r²SCAN-D4//ωB97X-D3(BJ) gives the gas-phase dissociative electron attachment e⁻ + Te(iPr)Cl → TeCl + iPr⁻ (remark: not checked against measurements) a thermochemical reaction threshold ΔE(0 K) of 2.30 eV. PBE0-D3(BJ)//ωB97X-D3(BJ) predicts that the gas-phase dissociative electron attachment e⁻ + Hf(NMe2)(OMe) → Hf(NMe2) + OCH3⁻ (remark: not checked against measurements) has a thermochemical reaction threshold ΔE(0 K) of 3.58 eV.